First-principles data

formula	space group	theory	inversion energy by r2SCAN (negative if inverted) [eV]
AlSb	F-43m	r2SCAN with spin-orbit coupling	1.91
chalcopyrite MgSnAs2	-	r2SCAN with spin-orbit coupling	0.97